Computed values

Within DFT-r2SCAN, Ge1 Ho1 Si1 (space group Cmcm) is found to have a ρ_calc of 7.21 g/cm³, an energy relative to the most stable decomposition products of 57 meV/atom and a density of states at the Fermi energy of 0.39 per eV per atom.